According to DFT (r2SCAN), lanthanum cobalt silicide (La2Co12Si7) [P-6, hexagonal] has a formation energy of -0.38 eV atom⁻¹.

According to DFT (r2SCAN), thorium neptunium sulfide (ThNpS3) [Pnma, orthorhombic] has a formation energy of -2.23 eV atom⁻¹.